Simulation summary

Task: estimate the HSE06 result for monoclinic Pt3Co (No. 12) (+2.4% biaxial strain in the (001) plane).
Answer: computed electronic band gap 0.0 eV

Q: What does HISS give for Ti2TaAl3 (Cmmm)?
A: The computed electronic band gap is 0.0 eV.

Q: What does AM05 give for Li2Ta2SeS3 (P3m1)?
A: The computed electronic band gap is 0.7 eV.

Task: estimate the M06-2X result for trigonal Au3RbS2 (No. 164) (on the lattice of RbAu3Se2).
Answer: computed electronic band gap 4.9 eV

Q: What does HSE03 give for cubic FeMn2Si (No. 216) (on the lattice of Mn2FeGe)?
A: The computed electronic band gap is 0.0 eV.

Task: estimate the SOGGA result for hexagonal YSi2.
Answer: computed electronic band gap 0.0 eV
As measured, YSi2 (phase not stated) has a band gap of 0 eV (metallic, no gap).

Q: What does GW (G0W0@PBEsol) give for cubic FeSi2 (No. 225) (+1.2% biaxial strain in the (001) plane)?
A: The computed electronic band gap is 0.0 eV.
As measured, unstrained FeSi2 (β, orthorhombic, Cmce) has a band gap of 0.87 eV (298 K, direct).

Task: estimate the TPSSh result for rhombohedral YLi2RbCl6 (No. 148).
Answer: computed electronic band gap 6.4 eV

Q: What does HISS give for tetragonal FeLiI4 (No. 82) (remark: not the ground state)?
A: The computed electronic band gap is 2.7 eV.

Task: estimate the HSE06 result for cubic Cd3BeS4 (No. 215).
Answer: computed electronic band gap 2.6 eV

Q: What does HSE06 give for ZrAgPdAl (I-4m2) (on the lattice of ZrRhPdAl)?
A: The computed electronic band gap is 0.0 eV.

Task: estimate the rVV10 result for trigonal ordered W0.5Mo0.5S1.75Se0.25 (No. 156) (+1.5% biaxial strain in the (0001) plane, other dimensions held).
Answer: computed electronic band gap 0.4 eV